Crystal; Case; Theory; Remark; Result
Se vacancy with added 2 F near the interface of amorphous Al2O3 on monolayer WSe2; 1.6 Å into the monolayer WSe2 from interface 1; HSE06+D3(BJ); "one site in one model; the passivant doesn't stay bonded at the defect; includes a wider rearrangement of the stack; this method missed its lab check"; Et − EV (-1/-3, ML WSe₂) 1.53 eV
a W vacancy near the interface of amorphous HfO2 on monolayer WSe2; 3.2 Å into the monolayer WSe2 from interface 2, at a site bonded to 6 Se; HISS; "one site in one model; the carrier is trapped on other atoms nearby; a broken-symmetry spin state; the same calculation in HSE06 missed its lab check"; Et − EV (-1/-2, ML WSe₂) 0.73 eV
N vacancy near the h-BN/monolayer WSe₂ interface; 1.9 Å into the h-BN from interface 1, at a site bonded to 3 B; HSE06+D3(BJ); "one site in one model; includes a wider rearrangement of the stack; not converged with the cell's size; this method missed its lab check"; "Et − EV (+1/0, ML WSe₂) 1.67 eV; EC − ε(+1/0) for monolayer WSe₂ 0.08 eV; transition level above valence band of h-BN (+1/0) 3.19 eV; transition level below conduction band of h-BN (+1/0) 2.33 eV"